Calculations on a (100)-oriented surface of Q-phase sodium niobate with r²SCAN yield a surface energy per unit area of 0.8 J m⁻².

Calculations on PbSn3O8 (Immm) with r2SCAN+rVV10 yield a bulk modulus B_0 of 196 GPa.

With PBEsol, we obtain for a (101)-oriented surface of Pd2CuGa (I4/mmm) a surface energy per unit area of 1.8 J m⁻².

With HSE06, we obtain for Cs2Pd3PtSe6 (R-3m) a calculated smallest direct band-gap energy E_g,dir of 2.00 eV.

Calculations on TmRhTe (F-43m) with r2SCAN+rVV10 yield an E_f of -1.3 eV atom⁻¹.

Calculations on AlSi2C2N (P3m1) with HSE06 yield a V/N of 10 Å³ per atom.

Calculations on KIO3 (potassium iodate) (R3c) with r²SCAN yield an optical permittivity ε_opt of 3.29, a lowest optical phonon frequency ω_opt(Γ) of 32 1/cm, a wavenumber of the highest vibrational mode at the Brillouin zone center with TO–LO splitting of 812 1/cm and a mean infrared-active phonon frequency of 58 1/cm.

With Boltzmann equation in r2SCAN+U, we obtain for VO (vanadium monoxide) (Pmmn) (remark: without scattering by spins) a ratio of κ_ph along the most conductive direction to that along the least conductive (300 K, Boltzmann equation, r²SCAN+U) of 1.32, a lattice thermal conductivity along the least conductive direction at room temperature (BTE, r2SCAN+U) of 55.59 W/m-K and a r2SCAN+U direction-averaged lattice thermal conductivity κ_L at room temperature of 64.0 W/m-K.

Calculations on Ta3Nb3Sn2 (R32) with r²SCAN yield a G of 21 GPa and a modulus of elasticity of 60 GPa.

Calculations on Y2NBr2 (P-3m1) with r²SCAN yield a G of 19 GPa and a modulus of elasticity of 48 GPa.

With AMSET without the carriers' screening of phonons (r2SCAN's bands fitted to HSE06's, with spin-orbit coupling), we obtain for LaCo4Sn3Sb9 (R3) (temperature: 300, bands: hse06, carriers: electrons, doping: 19) an AMSET electron drift mobility at room temperature of 166 cm2/V·s, an AMSET electron mobility along the second-best axis at room temperature of 172 cm2/V·s, a fraction of electron scattering due to polar phonons in the pure crystal at room temperature of 96 %, a polar optical phonon scattering rate of electrons in the pure crystal at room temperature of 20.4 per ps, an electron mobility at n = 10¹⁹ cm⁻³ and 300 K (AMSET) of 141 cm2/V·s and an electrical conductivity σ calculated with AMSET for 10¹⁹ cm⁻³ electron doping at room temperature of 226 S/cm.

With G₀W₀@r2SCAN (with r2SCAN's spin-orbit coupling added), we obtain for Mg2CdSeS2 (Cmc21) a calculated lowest direct energy gap at the G0W0 level including spin–orbit interaction of 4.07 eV and a smallest vertical gap minus band gap by single-shot GW including spin-orbit effects of 0.00 eV.

Calculations on Li2PdAg2 (R-3m) with rev-vdW-DF2 yield a V/N of 15 Å³ per atom.

With r2SCAN+U, we obtain for a (110)-oriented surface of CrHfSbO6 (P42nm) an ionization potential (IP) of 6.5 eV.

Calculations on Sc3SnB (Pm-3m) with PBEsol yield a G of 73 GPa and a modulus of elasticity of 172 GPa.

With r²SCAN, we obtain for marcasite FeS2 (Pnnm) a G of 136 GPa and a modulus of elasticity of 316 GPa. As measured, FeS2 (pyrite, Pa-3) has a shear modulus of 125.7 GPa (298 K, isotropic average) and a Young's modulus of 286.8 GPa (298 K, average value).

Calculations on a (01-12)-oriented surface of Ag3Mg2In3S8 (R-3m) with r²SCAN yield a surface energy per unit area of 0.4 J m⁻².

Calculations on OsAs2P2 (P21/c) (wavelength: 980, thickness: 1000, diameter: 20, bias: 1, gap: HSE06, bands: hse06) with AMSET (on HSE06's bands) yield a μ_e in the photodiode of 382.6 cm2/V·s and a photodiode hole mobility μ_h of 173.9 cm2/V·s.

Calculations on LiHf2S4 (Fd-3m) with r2SCAN+rVV10, from the Fermi surface yield an average unscreened plasma frequency of 2.89 eV.

With Boltzmann equation in PET-MAD, on a structure that the potential relaxed and DFT didn't, we obtain for CsBaP (Pbcn) (temperature: 300) a direction-averaged lattice thermal conductivity at room temperature from the phonon BTE with a machine-learning interatomic potential of 0.61 W/m-K, a κ_L along the highest-κ_L direction (BTE, MLIP, 300 K) of 0.75 W/m-K, a κ_L along the lowest-κ direction at room temperature (MLIP, BTE) of 0.49 W/m-K, a MLIP-based Boltzmann-transport lattice thermal conductivity anisotropy (highest/lowest direction) at room temperature of 1.52, a MLIP-BTE average κ_lat at room temperature with no isotope scattering of 0.61 W/m-K and an average phonon broadening relative to mode frequency at room temperature from the BTE with a machine-learning force field of 3.52 %.

Calculations on Ca2Ta2O6F (Fd-3m) with r²SCAN yield a degree of current spin polarization (negative when minority-spin dominated) of 38 %, a minimum plasma energy ħω_p over all directions of 0.50 eV, a maximum directional plasma frequency ω_p,max of 0.50 eV, a ρλ of 219.2 10⁻¹⁶ Ω m², a ρ_0λ along the optimal transport axis of 219.2 10⁻¹⁶ Ω m² and a product of bulk resistivity and mean free path along the least favourable axis of 219.2 10⁻¹⁶ Ω m².

With r²SCAN, we obtain for BaY6Si3B6O24F2 (P3m1) a net magnetization of 0.0 Bohr magnetons per atom.

Calculations on Ir3Te8 (P2/m) with vdW-DF-cx yield a calculated density of 9.52 g/cm³, a ΔE vs. competing phases of 72 meV atom⁻¹ and a total density of states (TDOS) at E_F of 0.60 per eV per atom.

With r²SCAN, we obtain for a (111)-oriented surface of BaLa2O4 (Fd-3m) (remark: perhaps lowered by a distortion) a surface energy per unit area of 0.9 J m⁻².